{"compound": "Al4N3P", "space_group": "Amm2, no. 38", "method": "RPA@r2SCAN", "formation enthalpy [eV atom⁻¹]": -1.09}
{"compound": "PbBi2HfO6", "space_group": "R3", "method": "r2SCAN meta-GGA", "formation enthalpy [eV atom⁻¹]": -1.99}
{"compound": "TaW7", "space_group": "Immm, no. 71", "method": "AM05", "remark": "doubtful: it includes the strain energy of another functional's geometry", "formation enthalpy [eV atom⁻¹]": -0.04}
{"compound": "Cu9Cd2Ge", "space_group": "P4/mmm, no. 123", "method": "MACE-MPA-0 (machine-learned potential)", "formation enthalpy [eV atom⁻¹]": 0.05}